DFT results

HSE gives rhombohedral TlFeO3 (space group R3m) a theoretical energy gap of 1.73 eV.

HSE gives orthorhombic Mg3Mn2N4 (space group Pmmn) a cell volume per atom of 10.4 Å³ per atom.

r²SCAN+U gives orthorhombic Ni3IrO5 (space group Pca2_1) a theoretical energy gap of 0.00 eV.

r²SCAN gives KZn2O2F (space group Cmc21) a net magnetic moment μ of 0.00 μ_B/atom.